r2SCAN predicts that tetragonal CaHgGe (space group P4/nmm) has a volume of 24.3 Å³/atom.

r2SCAN gives GdLuTi4Ir4 (space group Cmmm) a magnetic moment of 0.81 μB/atom.

HSE06 predicts that cubic HfFeIrGa (space group F-43m) has a calculated smallest direct gap of 1.120 eV.

r2SCAN gives In-site Sb in wurtzite indium(III) phosphide (1 out of 24) a lattice constant a of 4.182 Å, a lattice constant c of 6.866 Å, a mean distance from the doped site to its 4 nearest neighbours of 2.706 Å and a change in volume per atom of 0.965 %.

r2SCAN gives a neutral Cu vacancy in monoclinic AuCu4 (space group C2/m) (supercell of 30 atoms) a density of states within about 0.4 eV of the Fermi level of 0.282 states/eV per atom.

LDA predicts that C-site N in rhombohedral Y5C (space group R-3m) (1 out of 4) has a density of states within about 0.4 eV of the Fermi level of 1.223 states/eV per atom.

r2SCAN predicts that hexagonal FrMnBr3 (space group P6_3/mmc) (remark: not the ground state) has a formation energy of -1.72 eV/atom.

DD-r2SCANH predicts that O-site S (site 4 of 4) in orthorhombic La3InO6 (space group Cmc2_1) (1 out of 24) has a calculated widest gap near the Fermi level of 4.821 eV and a calculated gap between filled and empty levels of 4.821 eV.